DFT results

SrBi2O4 (strontium bismuth oxide) (space group No. 12), oxygen-site arsenic (As_O) (site 3 of 4), 1 of 16 replaced | HSE06+D3(BJ) (remark: doubtful) | calculated largest spacing between adjacent energy levels near the Fermi level 0.993 eV